With PBEsol on HSE06 geometries, we obtain for the Zr(Al)-Y(Al) complex in α-Al₂O₃ (space group R3̄c, #167) (charge 0, spin 1/2, about C3 symmetry, nucleus: Al with 6 O at 1.82 to 1.99 Å, 2.91 Å from the atom with the most spin, mean of 3 alike) (remark: the isotropic part lacks core polarization) an isotropic ²⁷Al HFCC of 7.68 MHz and a b(²⁷Al) = (A∥ − A_iso)/2 of 0.46 MHz.